formula & space group & theory & bulk elastic modulus [GPa] \\
\hline
FrK2As & P63cm & r2SCAN & 12 \\